First-principles data

α-gallium nitride, P–N defect pair (P(N)–N(i)), charge 0, Cs symmetry, atom: the defect's N, with 1 P and 3 Ga as neighbours / DFT-r2SCAN / on-site IFC along the stiffest principal axis (rest of the lattice fixed) 37.3 eV/Å² / middle eigenvalue of the on-site force-constant matrix with all other atoms held fixed 26.6 eV/Å² / smallest eigenvalue of the on-site force-constant matrix with all other atoms held fixed 7.82 eV/Å²
Cd(OH)(H2O)2-TeH + H2O2 reaction in water (Cd–Te bond oxidation, cluster model of CdTe), +3 explicit H₂O, c(etchant) = 1 mol/L, stepwise oxidation, alternative to the most favorable path found / PBE0-D3(BJ)/SMD//B3LYP-D4 (remark: this method missed its lab check; the metal has fewer neighbors than in many solids, so may react far more easily than its film; the metal may hold too few waters; ωB97M-V's barriers on metals are below measured ones) / Gibbs energy of activation at 25 °C taken as the largest increase from the reactants or any preceding minimum 96.6 kJ/mol
clean W(110) surface, surface W atom (bonded to 10 W, and to 3 C of the adsorbate; 0.1 Å above the adsorbate-free surface's top heavy atom) beside intact adsorbed Mo(C6H6)2, surface concentration Γ = 0.88 nm⁻² / PBEsol ΔSCF on r²SCAN+rVV10 geometries (remark: its lab check passed, but had no case like this; partly dissociated, with a bond stretched by over 18%) / W 4f7/2 binding energy (referenced to the Fermi level, calibrated to one measured line) 31.28 eV / EB(W 4f7/2) − EB(substrate W 4f7/2) -0.11 eV
amorphous In-Ga-Zn-O (In:Ga:Zn = 1:2:1), hydroxyl's O at interstitial H (charge +1) / r²SCAN ΔSCF (remark: a learned potential made the glass; without the cell's charged background, about 0.2 eV higher per unit of positive charge; some sites include a lasting rearrangement of the glass) / average O 1s BE shift for the 5 sites with 1 In and 1 Ga nearest neighbors (vs. the O mean in the defect-free film) 1.41 eV / O 1s core-level shift (CLS) averaged over the 3 sites with 1 In, 1 Ga and 1 Zn as bonded neighbours, referenced to the mean O binding energy in the defect-free film 1.69 eV
gallium vacancy near the interface of SiO2 with the two polar faces of Al0.25Ga0.75N, interface 1, metal-polar (0001) surface of Al0.25Ga0.75N adjoining SiO2: site 3.2 Å within Al0.25Ga0.75N, bonded to 4 N / DFT-HSE06 (remark: one site in one model; not converged with the cell's size; this method missed its lab check) / vertical transition level relative to the valence band maximum of Al0.25Ga0.75N, q = -2 → -3 3.79 eV / ionic relaxation energy in charge state -3 after a vertical transition from charge state -2 0.93 eV / vertical transition level relative to the valence band maximum of Al0.25Ga0.75N, q = -3 → -2 2.05 eV / ionic relaxation energy in charge state -2 after a vertical transition from charge state -3 0.81 eV / mass-weighted distortion ΔQ (-2/-3) 2.6 amu^½ Å
hydroxylated (101) face of α-cristobalite SiO2 with 4.9 OH nm⁻² present as single silanols, band of the bend of CH bonded to two C and Ir (mixed with the Si-O stretch of OH bonded to Si; the 3rd highest in wavenumber of 5 such; one mode per cell) at the reacting site after the step O-H* + Ir(MeCp)(chd) → O-Ir(chd)* + MeCpH (chd = 1,3-cyclohexadiene), 1.6 nm² supercell / DFT-PBEsol (remark: not checked against measurements; the product may have lower forms) / infrared band strength per cell for out-of-plane polarisation 120 km/mol
chd* → cyclo[CH2CHCHCHCHCH]* + H* on the (110) facet of Mo precovered with 10.7 O per square nanometre, 1.12 nm² cell, chd: 1,3-cyclohexadiene / rev-vdW-DF2 (remark: this method missed its lab check on clean surfaces' barriers; the layer has a lower arrangement that the search missed; the layer rearranges into a higher form than its reference, and a lower one may exist; any barrier to entering the layer is left out) / transition-state energy relative to the gas-phase reactant -1.77 eV
In-site-doped In2O3 (Ia-3) with [Mo]/([Mo] + [In]) = 1.56% (4.8×10²⁰ cm⁻³), r2SCAN cell dimensions of the dopant-free crystal, periodic neutral dopants on 6-coordinate sites with O ligands, local point group -3, spin-orbit effects excluded / LAK on r²SCAN geometries (remark: not checked against measurements; another form is close in energy, and other methods may prefer it; dopant states pin the Fermi level, so the carrier count is an estimate) / impurity scattering potential for electrons (rms matrix element times cell volume) at q = 0.54 Å⁻¹ and 0.99 eV from the conduction band edge 60 eV Å³
amorphous In-Ga oxide (In:Ga = 1:5), Ga atom (bonded to 4 O; 3.60 Å from the defect) at interstitial H (charge -1; as H on metal; nearest metals Ga at 1.5 Å, In at 2.3 Å, Ga at 2.3 Å, Ga at 3.5 Å and Ga at 3.5 Å) / DFT-r2SCAN (remark: not checked against measurements; a learned potential made the glass; usually not the lowest form at this charge; includes a lasting rearrangement of the glass; without the cell's charged background, about 0.2 eV higher per unit of positive charge; with the core hole its sign may differ) / initial-state Ga 1s core-level binding energy shift relative to the Ga average in the defect-free film -0.12 eV / initial-state ΔBE(Ga 1s) vs. the same atom without the defect -0.10 eV
HfZrO4 in Pc, Y on Zr's site next to a vacancy of O, on the O site with 1 Hf + 2 Zr neighbours at a mean 2.11 Å, net spin 0 μB at charge +1 and 1 μB at charge 0 / DFT-r2SCAN (remark: from an extrapolated curve; such barriers missed their lab check, and real ones can be far lower) / classical e⁻ capture barrier (CCD curve crossing, q_initial = +1) 0.02 eV
substitutional As on the Ta site 0.6 Å below the N-terminated ε-TaN(10-11) surface, optimized geometry has As off its nominal site / BEEF-vdW on rescaled rev-vdW-DF2 geometries (remark: the same calculation in rev-vdW-DF2 missed its lab check on pure metals; metastable, as the impurity lies lower away from the site; reference state: metastable, as a structure with a displaced host atom lies lower) / ΔE_seg (this site minus the equivalent site at 3.7 Å depth) -4.26 eV
bare Rh(111), band of the symmetric Hf-Cl stretch of Cl bonded to Hf and Rh (one mode per cell) at the reacting site after the step HfCl4 → HfCl3* + Cl*, 1.0 nm² cell / r²SCAN+rVV10 (remark: such values missed their lab check in r2SCAN+rVV10; noisy force constants; the product may have lower forms) / harmonic frequency 312 cm-1
Y2Si2O7 (amorphous), one Ar atom, guest stationary in the most stable position of one cell, its centre 2.52 Å from the nearest atom of the empty glass, nearest guest–host pair Ar–O at 2.70 Å / r²SCAN+rVV10 (remark: a learned potential made the glass) / net Bader charge of the argon atom -0.02 e / maximum host-atom displacement 0.24 Å / glass-network distortion energy ΔE_dist 0.20 eV
layered hexagonal (held flat) GaN with Li on 4.17% of the cation sites and Si on 8.33% of the cation sites, stress-free, one quasi-random Ga42Si4Li2N48 cell / r²SCAN+rVV10 (remark: not checked against measurements) / lattice parameter a 3.286 Å / cell parameter c 4.640 Å
amorphous Ga-Zn oxide (Ga:Zn = 1:1), Zn atom (bonded to 5 O at 1.98 to 2.12 Å), defect-free, quenched sample 4 / HSE06 on r²SCAN geometries (remark: such values missed their lab check; a learned potential made the glass) / ⁶⁷Zn NMR quadrupolar coupling parameter C_Q 18.0 MHz
a-In2O3, H atom (of a hydroxyl; nearest O at 0.981 and 1.74 Å; its O has In at 2.10 Å (which has 5 O), In at 2.27 Å (6 O)) at interstitial H (charge +1; as a hydroxyl; nearest metals In at 2.6 Å, In at 2.6 Å, In at 2.6 Å, In at 2.7 Å and In at 2.8 Å) / DFT-r2SCAN (remark: such values missed their lab check, which had only other elements; a learned potential made the glass) / nuclear quadrupole coupling constant C_Q of ²H 0.236 MHz / EFG asymmetry parameter η 0.05
vanadium nitride in P-6m2, palladium impurity atoms dissolved, Δμi ≤ 0 and vacancy E_f ≥ 0 as the only bounds on the rich limits, no limits from other compounds / PBEsol on r²SCAN geometries (remark: the same calculation in r2SCAN missed its lab check; this route is in doubt) / equilibrium Ea for V-vacancy-assisted diffusion from the ground-state site, V-rich 7.22 eV / equilibrium activation energy for diffusion by the N vacancy mechanism, relative to its most stable site (V-rich limit) 5.24 eV / equilibrium activation energy for diffusion by the V vacancy mechanism, relative to its most stable site (N-rich limit) 4.46 eV / equilibrium Ea for N-vacancy-assisted diffusion from the ground-state site, N-rich 13.51 eV
the reaction CH3* → CH2* + H* on Si-terminated tetragonal MoSi2(112) precovered with 6.5 CH3 per nm², 1.24 nm² cell / harmonic transition-state theory on rev-vdW-DF2 (remark: this method missed its lab check on clean surfaces' barriers; the surface itself rearranges; the layer rearranges into a higher form than its reference, and a lower one may exist; the layer has a lower arrangement that the search missed; may include a further rebuilding of the surface) / log10 k_fwd (s⁻¹) at 200 °C 8.5 / log10 k_fwd (s⁻¹) at 300 °C 9.2 / log10 k_fwd (s⁻¹) at 400 °C 9.7
reaction HfI* → Hf* + I* on the Hf/N-terminated HfN(100) surface / optB88-vdW//rev-vdW-DF2 (remark: the same calculation in rev-vdW-DF2 missed its lab check; the top lies below the separated reactants or products) / activation energy from the adsorbed reactant 0.43 eV
ZnTe (F-43m) with Sb on 6.25% of the Te sites (1.1×10²¹ cm⁻³), periodic array of neutral dopants, at the undoped r2SCAN+rVV10 lattice, no spin-orbit coupling / TASK on r²SCAN geometries (remark: not checked against measurements) / energy of the L valley above the CBM (undoped) 0.263 eV / change with doping in the height of the L valley above the conduction band edge -0.029 eV
transition state in the aqueous cleavage of the Ge-H bond of Ge(GeH3)(SiH3)2-H (a cluster model of SiGe) by OH⁻, 3 further explicit waters, etchant at 1 mol/L, direct path with no adduct; at this point: Ge-O forms, Ge-H breaks and H transfer / B3LYP-D4/C-PCM / Ge–H distance to the leaving group 2.261 Å / imaginary frequency magnitude 702 cm-1 / forming Ge–O bond distance 1.918 Å / forming bond–leaving group bond angle 174 °
monoclinic HfO2(001) after fluorination, with 7.6 F atoms/nm² in bridge sites, N atom (bonded to 2 C and Hf, and to Hf of the surface; one of 2 alike) of intact adsorbed HfCp(NMe2)3, surface concentration Γ = 0.95 nm⁻² / HSE06 ΔSCF on r²SCAN+rVV10 geometries (remark: not checked against measurements; one of several forms of this termination; the surface is metastable, as it has a lower form) / N 1s CLS referenced to N bonded to 2 C and Hf in free CpHf(NMe2)3, average of 3 like atoms 0.67 eV
cubic Y2O3 in Ia-3, Cl on O's site, net spin 0 μB at charge +1 and 1 μB at charge 0 / DFT-r2SCAN (remark: from an extrapolated curve; such barriers missed their lab check, and real ones can be far lower) / classical e⁻ capture barrier (CCD curve crossing, q_initial = +1) 0.07 eV / Marcus barrier for conduction-band electron capture by the +1 charge state 0.07 eV
a-Ga2O3, O atom (bonded to 3 Ga; 3.63 Å from the defect) at interstitial H (charge -1; as a hydroxyl; nearest metals Ga at 2.4 Å, Ga at 2.5 Å, Ga at 2.6 Å, Ga at 2.6 Å and Ga at 2.9 Å) / LAK on r²SCAN geometries (remark: such values missed their lab check; a learned potential made the glass; metals trap two of the electrons; includes a lasting rearrangement of the glass) / ¹⁷O quadrupolar coupling constant C_Q 5.60 MHz